Cl-decorated V_O near the interface between SiO<sub>2</sub> and the polar GaN surfaces, GaN(0001)/a-SiO<sub>2</sub>, Ga face, interface 1, distance 0.7 Å into a-SiO<sub>2</sub>; r²SCAN (remark: one site in one model; a metastable level in HSE06; includes a wider rearrangement of the stack; the same calculation in HSE06 missed its lab check); thermodynamic charge-state transition energy (0/-1) from the valence band top of GaN: 1.99 eV